[PBEsol+DMFT] monoclinic CoMo2W2 in Cm, (010) slab, 4.7 Å film: largest local d moment surviving at long times in the paramagnet = 0.935 μ_B, largest unscreened (instantaneous) d-shell local moment = 1.827 μ_B, quasiparticle mass renormalisation = 1.609
[PBEsol] monoclinic Al2ScN3 in Cm, carbon dopant on a nitrogen site (site 2 of 6), 8.33% C: calculated largest energy gap near the Fermi level = 2.385 eV, calculated energy separation between the highest filled and lowest empty states = 0.176 eV
[LDA] tetragonal Al6PAs5 in P-4m2, neutral arsenic vacancy (site 1 of 3), 48-atom cell (remark: doubtful): total magnetic moment per cell = 0.926 μ_B
[HISS+SOC] WSTe, neutral sulfur-on-tungsten antisite (6-fold site) in a sheet, 36-atom cell: E_vac − E_VBM = 5.07 eV
[LDA] orthorhombic InSc2Y3N6 in Cmmm, (010) slab, 7.1 Å film (remark: doubtful: it includes the strain energy of another functional's geometry): γ_surf = 1.39 J m-2
[HSE12s] Sc5SiTe4 in I4/m, (100) surface, 4.5 Å film: DOS within ~0.2 eV of EF = 0.437 states/eV per atom
[HSE06] orthorhombic ZnPt in Pmmn: DOS within ~0.4 eV of EF = 0.259 states/eV per atom
[optB88-vdW] triclinic Ga3Zn8Sr3 in P-1, neutral zinc vacancy (6-fold site), 28-atom cell: DOS within ~0.4 eV of EF = 0.448 states/eV per atom
[rVV10] hexagonal VMoS3Te in P-6m2, neutral sulfur-on-tellurium antisite, 36-atom cell, from the pure elements: formation energy E_f = -1.64 eV
[optB88-vdW] tetragonal Au4PtY5 in P4/mmm, (110) slab, 10.0 Å film: DOS within ~0.2 eV of EF = 0.799 states/eV per atom
[PBEsol] tetragonal SnNiRhLaAs in P4/nmm, neutral arsenic vacancy, 30-atom cell: DOS within ~0.4 eV of EF = 0.660 states/eV per atom
[r²SCANh] monoclinic SnNiNa2O4 in P2/m, neutral sodium-on-nickel antisite, 32-atom cell: calculated largest energy gap near the Fermi level = 2.264 eV, total magnetic moment per cell = 5 μ_B, largest atomic spin magnetic moment = 1.548 μ_B